Computed values

Q: What does TASK on r²SCAN geometries give for Bi-doped 4H-SiC (P6₃mc, 3.0×10²¹ cm⁻³, 6.25% of C sites substituted) (neutral dopant in a periodic supercell, hexagonal site with 4 Si neighbors, undoped r2SCAN lattice parameters, 3m site symmetry, without SOC) (remark: not checked against measurements)?
A: The calculated energy gap of the pure host crystal is 2.955 eV.

Q: What does LAK on r²SCAN geometries give for InP (F-43m) with O on 3.7% of the P sites (7.3×10²⁰ cm⁻³) (periodic array of neutral dopants, at the undoped r2SCAN+rVV10 lattice, no spin-orbit coupling) (remark: not checked against measurements)?
A: The calculated energy gap of the pure host crystal is 1.606 eV.

Q: What does r2SCAN meta-GGA give for Bi-doped 4H-SiC (P6₃mc, 1.3×10²¹ cm⁻³, 2.78% of Si sites substituted) (neutral dopant in a periodic supercell, quasi-cubic site with 4 C neighbors, undoped r2SCAN lattice parameters, 3m site symmetry, without SOC) (remark: not checked against measurements)?
A: The calculated energy gap of the pure host crystal is 2.605 eV.

Task: estimate the HSE06 on r²SCAN geometries result for Ge (Fd-3m) with Sn on 0.781% of the Ge sites (3.4×10²⁰ cm⁻³) (periodic array of neutral dopants, at the undoped r2SCAN lattice, no spin-orbit coupling, conduction band edge taken at L) (remark: not checked against measurements; the band edge that is followed isn't the host's outermost in this method).
Answer: calculated energy gap of the pure host crystal 0.736 eV